Q: What does r2SCAN give for an ordered alloy with Au on 1 of 16 Cu sites in Cu in Fm-3m (Cu15Au, no net charge, symmetry Im-3m, stretched along [110], other stresses zero)?
A: The distance between the Cu-Cu neighbours that the load stretches most (at 8.8% tensile strain) is 2.789 Å and the distance between the Cu-Cu neighbours that the load stretches most (at 10% tensile strain) is 2.831 Å.